1. LiTa2O4N (space group Cmcm): DFT-r2SCAN volume per atom 12.4 A^3/atom
2. Sc₃C₂F (space group Cmcm): DFT-PBEsol volume per atom 12.4 A^3/atom
3. LuLa₂LiSi₂O₈F₂ (space group P2₁): DFT-r2SCAN volume per atom 12.8 A^3/atom
4. (NH4)4KMgZn6In2F21 (space group P1): DFT-r2SCAN volume per atom 9.4 A^3/atom
5. LiCsB₂C₁₄ (space group P2/m): DFT-r2SCAN volume per atom 12.1 A^3/atom
6. GaScS₂ (space group R3̄m): DFT-r2SCAN volume per atom 21.0 A^3/atom
7. Mo₂BiO₆ (space group C2/c): DFT-r2SCAN volume per atom 12.7 A^3/atom
8. Sn₂Zn₃Rb₂S₈ (space group C2): DFT-r2SCAN volume per atom 24.2 A^3/atom